First-principles data

crystal  symmetry  case  method  remark  result
CsKSiH6  F-43m  (1 1 0) slab, 11.4 Å thick layer  PBEsol  -  ionization potential (IP) 4.3 eV
Pt2AuCu  R-3m  -  EAM (force field)  without LO-TO splitting  ω_max(Γ) 230 1/cm
Hf2ZrIrAu2Al3  Amm2  (010) surface, 11.6 Å film  r2SCAN  -  mean NN distance 2.608 Å; film thickness measured between the outermost atomic centers 10.18 Å; shortest interatomic distance 2.525 Å
ZrPdSn  P63/mmc  -  HSE06  -  DOS within ~0.2 eV of EF 0.595 states/eV per atom
PbS2  -  (010)-oriented slab, approx. thickness 10 Å, Sn instead of the outermost Pb  rMS-RPBEl  -  conduction band minimum below the vacuum level 3.7 eV
C15 NbCo2  Fd-3m  -  r2SCAN+rVV10  -  DOS within ~0.4 eV of EF 1.417 states/eV per atom
MgCd5S2Se4  R3  Zn_Cd defect (next to 1 S and 3 Se), on 1 of 10 sublattice sites  PBEsol  -  computed widest band gap in the vicinity of the Fermi level 1.050 eV; computed energy separation between the highest filled and lowest empty states 1.050 eV
MgAuZn2  I4/mmm  -  PET-MAD-S 1.6 (machine-learned potential)  -  volume 16 A^3/atom